rVV10 run on monoclinic Ir1 Mo1 Se4 (P2/m) finished: enthalpy of formation = -0.19 eV/atom
PBE run on cubic Al1 O6 Pb2 Ta1 (Fm3̄m) (remark: without LO-TO splitting) finished: maximum zone-center phonon frequency (no LO-TO splitting) = 792 cm-1
GW (G0W0 from PBE) run on rhombohedral ordered CdSe₀.₅Te₀.₅ (R3m) finished: computed bandgap energy = 0.86 eV
WC run on tetragonal Ca2 Fe1 O6 Ta1 (P4/mmm) (remark: doubtful) finished: net magnetization = 0.31 Bohr magnetons per atom